DFT results

MoCr2Pt9 in P4/mmm / r2SCAN+SOC / anisotropy constant K: -1.54 MJ/m³ / magnetocrystalline anisotropy energy: -0.87 meV per magnetic atom
ordered MoSe1.5S0.5 in P-6m2 / r2SCAN+SOC (remark: The undoped crystal's own electrons and holes change the coefficient by 10 μV/K or more up to 10¹⁹ per cm³ at 600 K and up to 10¹⁹ at 900 K, and the second set's often at heavier doping and lower temperature too. Those values, of which some even have their sign reversed, hang on the gap, and on giving electrons and holes the same relaxation time. r2SCAN usually makes a gap too narrow) / intrinsic c-axis conductivity per unit relaxation time (σc/τ) at T = 300 K: 0.00013 ×10¹⁸ per Ω m s / intrinsic c-axis conductivity per unit relaxation time (σc/τ) at T = 600 K: 0.016 ×10¹⁸ per Ω m s
Ag5AuTe3 in C2/c, 197Au Mössbauer parameters / r2SCAN / Au Mössbauer ΔEQ: -0.73 mm/s / main component Vzz of the EFG tensor at Au: -6.83 ×10²¹ V/m² / quadrupole asymmetry parameter for gold: 0.18
Ca2(C2O4)Cl2·2H2O in C2/m, at 300 K / r2SCAN / heat-capacity-weighted anharmonic linewidth (% of frequency): 2.3
Ni2IrPt2 in R-3m, 193Ir Mössbauer parameters / r2SCAN / Ir Mössbauer ΔEQ: 0.67 mm/s / main component Vzz of the EFG tensor at Ir: 4.36 ×10²¹ V/m² / quadrupole asymmetry parameter for iridium: 0.00
ordered Mg0.5Cd0.5O in R-3m, oxygen vacancy (V_O) / r2SCAN with HSE06 band edges (remark: further charges may be stable) / transition level ε(0/+) measured down from the CBM: 0.58 eV
rucklidgeite (PbBi2Te4), positive charge carriers (holes) / r2SCAN+SOC (remark: The undoped crystal's own electrons and holes change the coefficient by 10 μV/K or more up to 10¹⁹ per cm³ at 300 K, up to 10²⁰ at 600 K and up to 10²⁰ at 900 K, and the second set's often at heavier doping and lower temperature too. Those values hang on the gap, and on giving electrons and holes the same relaxation time. r2SCAN usually makes a gap too narrow. HSE06 gives these bands a gap of 0.11 eV) / 900 K Seebeck coefficient when doped to 1e+21 carriers per cubic centimeter: 127 uV/K
interface between amorphous Ti0.9La0.1O1.95 and 4H-SiC / r2SCAN with hybrid band edges (remark: a learned potential made the glass; this method failed a lab check: barrier for electrons) / electron barrier height: -0.31 eV
Ti3Au4In in P4/mmm / r2SCAN / main component Vzz of the EFG tensor at Au: 6.18 ×10²¹ V/m² / quadrupole asymmetry parameter for gold: 0.59 / modulus of the gold nuclear quadrupole coupling e²Qq/h: 81.7 MHz / highest-frequency Au NQR line: 43.2 MHz
ZrCo5Zn7 in Imm2 / r2SCAN+SOC / anisotropy constant K: 0.16 MJ/m³ / magnetocrystalline anisotropy energy: 0.034 meV per magnetic atom / μ₀H_K: 0.75 T / κ (magnetic hardness): 0.84 / theoretical maximum energy product: 55 kJ/m³
RuBr2Cl in Amm2 / r2SCAN / Curie–Weiss temperature: 23 K
CuPt-ordered Ga0.5Al0.5As, aluminum self-interstitial (Al_i) / HSE06 / transition level ε(+/3+) measured from the VBM: 0.36 eV / transition level ε(+/3+) measured down from the CBM: 1.35 eV